DFT results

When the nearest metal to an H on metal at interstitial H (charge -1) in non-crystalline In-Ga oxide of metal composition In:Ga = 1:5 is calculated with LAK ΔSCF on r2SCAN geometries (remark: not checked against measurements; a learned potential made the glass; some sites include a lasting rearrangement of the glass; most sites probably have a lower form), the 1σ spread of the Ga 2p core-level binding-energy shift over 29 sites where that atom is Ga is 0.24 eV.
When a metal with a share of the trapped electrons at interstitial H (charge -1; with two electrons trapped on metals) in non-crystalline Ga-Zn oxide of metal composition Ga:Zn = 5:1 is calculated with r2SCAN ΔSCF (remark: not checked against measurements; a learned potential made the glass; some sites may ionize in a larger cell; some sites aren't minima in HSE06; most sites include a lasting rearrangement of the glass), the 1σ spread of the Ga 2p core-level binding-energy shift over 57 sites where that atom is Ga is 0.29 eV.
When a metal with a share of the trapped electrons at interstitial H (charge -1; with two electrons trapped on metals) in non-crystalline Ga-Zn oxide of metal composition Ga:Zn = 1:5 is calculated with LAK ΔSCF on r2SCAN geometries (remark: not checked against measurements; a learned potential made the glass; some sites may ionize in a larger cell; most sites include a lasting rearrangement of the glass; most sites are probably less stable than at charge +1), the 1σ spread of the Ga 2p core-level binding-energy shift over 11 sites where that atom is Ga is 0.28 eV.
We ran LAK ΔSCF on r2SCAN geometries on the nearest metal to an H on metal at interstitial H (charge -1) in am-Ga2O3 (remark: not checked against measurements; a learned potential made the glass; some sites aren't minima in HSE06; some sites include a lasting rearrangement of the glass; most sites probably have a lower form) and found that its 1σ spread of the Ga 2p core-level binding-energy shift over 33 sites where that atom is Ga is 0.24 eV.
We ran LAK ΔSCF on r2SCAN geometries on the nearest metal to an H on metal at an O vacancy holding one H (charge -1; with two electrons trapped on metals) in non-crystalline In-Ga oxide of metal composition In:Ga = 2:1 (remark: not checked against measurements; a learned potential made the glass; most sites may ionize in a larger cell; some sites aren't minima in HSE06; some sites include a lasting rearrangement of the glass; most sites are probably less stable than at charge +1) and found that its 1σ spread of the Ga 2p core-level binding-energy shift over 15 sites where that atom is Ga is 0.31 eV.